Computed values

Crystal; Space group; System; Functional; Energy relative to the unstrained cell [meV/atom]; Uniaxial stress, positive in tension [GPa]
monoclinic Ac4SSe3Te2; #8; uniaxially strained by +1% along [010]; DFT-r2SCAN; 0.454; 0.416